First-principles data

formula & symmetry & system & method & remark & substitution energy [eV] \\
\hline
CdHgTe2 & P3m1 & Sb substituting for Hg, 1 in 9 & HSE06 & doubtful: it includes the strain energy of another functional's geometry & 2.00 \\
Mg3Ir2ZnSi2 & P3m1 & Cu substituting for Mg (next to 4 Ir, 4 Mg and 3 Si), 1 in 12 & r2SCAN & - & 0.69 \\
Bi$_{2}$Cu$_{2}$LaO$_{4}$S$_{2}$ & C2/m & B replacing S (B$_{\mathrm{S}}$), 1 in 8 & rVV10 & doubtful: it relaxed to a cell whose proportions differ from the given one's by over 8% & 2.38 \\
Mg$_{3}$Nb$_{6}$O$_{11}$ & P$\bar{3}$m1 & Ba replacing Mg (Ba$_{\mathrm{Mg}}$) (6-fold site), 1 in 6 & r2SCAN & - & 2.99 \\
Ca5Hg3 & Fmmm & In substituting for Hg (9-fold site), 1 in 12 & PBEsol & - & 0.40 \\
Ir3Pt & P4/mmm & Pd substituting for Pt, 1 in 8 & optB88-vdW & doubtful: it includes the strain energy of another functional's geometry & 0.07 \\
tetragonal silver indium sulfide & - & Ti replacing In (Ti$_{\mathrm{In}}$), 1 in 10 & MS2 & doubtful: it includes the strain energy of another functional's geometry & -1.33 \\
double perovskite strontium aluminum tantalate & Fm$\bar{3}$m & Hg replacing Al (Hg$_{\mathrm{Al}}$), 1 in 4 & PBEsol & doubtful: two programs disagree under PBEsol & 10.29 \\
Ir$_{2}$Ti & C2/m & Ag replacing Ir (Ag$_{\mathrm{Ir}}$) (next to 7 Ir and 5 Ti), 1 in 24 & PBEsol & - & 1.59 \\
BC$_{3}$K$_{2}$N$_{3}$ & Fdd2 & O replacing N (O$_{\mathrm{N}}$) (5-fold site), 1 in 12 & r²SCAN+D3(BJ)-ATM & - & -0.70 \\
MgAuZn2 & I4/mmm & Al substituting for Zn, 1 in 16 & r²SCAN+SOC & doubtful: it includes the strain energy of another functional's geometry & 0.28 \\
MoSTe & Pnma & N replacing S (N$_{\mathrm{S}}$), 1 in 8 & PET-OMat-S+D3(BJ) (machine-learned potential) & - & 1.88 \\
B11 AgTi & - & Hf replacing Ti (Hf$_{\mathrm{Ti}}$), 1 in 16 & OFR2 & doubtful: it includes the strain energy of another functional's geometry & 0.07 \\
CaK$_{2}$O$_{4}$Sn & P2/m & Cl replacing O (Cl$_{\mathrm{O}}$) (next to 1 Ca and 2 Sn), 1 in 16 & HSE06 & doubtful: it includes the strain energy of another functional's geometry & 2.95 \\
CGe$_{4}$Si$_{5}$ & P1 & As replacing Ge (As$_{\mathrm{Ge}}$) (site 4 of 4), 1 in 12 & rMS-RPBEl & doubtful: it includes the strain energy of another functional's geometry & 0.48 \\
silicon diselenide & P2$_{1}$/c & Re replacing Si (Re$_{\mathrm{Si}}$) (site 2 of 2), 1 in 8 & LDA & doubtful: it includes the strain energy of another functional's geometry & 2.96 \\
TiIr2RhAl4 & R-3m & Ge substituting for Al (8-fold site), 1 in 16 & r2SCAN & not the ground state & 1.17 \\
BiTeO4 & P1 & Se substituting for Te (3-fold site), 1 in 8 & r²SCAN+D4 & - & 1.18 \\
bixbyite indium oxide & Ia$\bar{3}$ & Pt replacing In (Pt$_{\mathrm{In}}$) (site 1 of 2), 1 in 16 & PBEsol & - & 3.31 \\
Hf$_{4}$S$_{4}$SeTe$_{3}$ & P3m1 & Y replacing Hf (Y$_{\mathrm{Hf}}$) (next to 3 S and 3 Se), 1 in 12 & r²SCAN+SOC & doubtful: it includes the strain energy of another functional's geometry & -0.60 \\
CSnTi$_{3}$ & C2/m & W replacing Ti (W$_{\mathrm{Ti}}$) (site 2 of 2), 1 in 18 & optB88-vdW & doubtful: it includes the strain energy of another functional's geometry & 1.68 \\
CaFeGe$_{2}$Ir & I$\bar{4}$m2 & Ru replacing Fe (Ru$_{\mathrm{Fe}}$), 1 in 5 & r2SCAN & - & -0.92 \\
Ni3ZnC & Pm-3m & Mg substituting for Zn, 1 in 8 & TM & doubtful: it includes the strain energy of another functional's geometry & -0.47 \\
Au$_{2}$Nb$_{3}$ & I4/mmm & Pt replacing Au (Pt$_{\mathrm{Au}}$), 1 in 10 & rev-vdW-DF2 & doubtful: it includes the strain energy of another functional's geometry & -0.63 \\